## ordered Mg0.25Zn0.75F2 in Immm
vdW-DF-cx results
remark: doubtful: it includes the strain energy of another functional's geometry
enthalpy of mixing ΔH_mix from the P42/mnm end members MgF2 and ZnF2: 1.350 meV atom⁻¹

## Mg3ZnF8 in Immm
PBEsol+D3(BJ) results
remark: doubtful: it includes the strain energy of another functional's geometry
enthalpy of mixing ΔH_mix from the P42/mnm end members MgF2 and ZnF2: 1.598 meV atom⁻¹